DFT results

We ran RPBE on a regular Zn-O bond near the interface of amorphous Al2O3 on amorphous InGa3Zn2O8 (1.6 Å into the amorphous InGa3Zn2O8 from interface 1, total charge 0, reaction: Zn-O + H2O → Zn-OH + H-O) (remark: one path at one site in one model; the bonds that change differ from those named; not checked against measurements) and found that its energy of the reaction-path starting point relative to the neutral site and H₂O at infinite separation is 0.52 eV, its energy of the transition state with respect to the neutral site plus free H₂O is 1.22 eV and its energy of the final state with respect to the neutral site plus free H₂O is 0.75 eV.

We ran RPBE on ordinary Zn–O bond in the vicinity of the interface of amorphous HfO₂ on amorphous InGaZn₄O₇ (1.9 Å into the amorphous InGaZn4O7 from interface 2, total charge 0, reaction: Zn-O + H2O → Zn-OH + H-O) (remark: one path at one site in one model; not checked against measurements) and found that its energy of the reaction-path starting point relative to the neutral site and H₂O at infinite separation is 0.43 eV, its energy of the transition state with respect to the neutral site plus free H₂O is 1.31 eV and its energy of the final state with respect to the neutral site plus free H₂O is 0.99 eV.